First-principles data

crystal; symmetry; case; method; remark; energy of formation [eV]
NiPdTaTe3; -; neutral tellurium vacancy (VTe) (next to 3 Pd and 1 Ta) in a sheet, 36-atom host supercell, chemical potentials taken from the elemental phases; r²SCAN; doubtful: it includes the strain energy of another functional's geometry; 1.82
GaAlS3; R32; neutral Al interstitial, 70-atom cell, from the pure elements; r2SCAN+D3(BJ); doubtful: it includes the strain energy of another functional's geometry; 1.49